Computed values

Formula & Space group & System & Theory & Result \\
\hline
tetragonal Sn2Ti6O & I4/mmm, #139 & NM calculation & DFT (r2SCAN) & volume per atom 15.9 Å3/atom \\
orthorhombic IrScSi & Pnma, #62 & - & DFT (r2SCAN) & theoretical density 9.23 g/cm3; formation energy with respect to competing phases -116 meV atom⁻¹; cohesive energy Ec 6.51 eV atom⁻¹; density of states at the Fermi energy 0.26 per eV per atom \\